Calculated properties

Compound & Space group & System & Theory & Result & experiment \\
\hline
BaTa2O6 & P-31m & +3% biaxial strain in the (11-20) plane & HISS & theoretical minimum direct energy gap 6.924 eV & unstrained BaTa2O6 (tetragonal, P4/mbm): band gap 3.8 eV \\
GaAl$_{3}$InCuS$_{8}$ & R3m & - & DFT-HSE06 & theoretical minimum direct energy gap 1.867 eV; direction-averaged hole mass m$_{h}$ (harmonic mean) 0.748 m₀ & - \\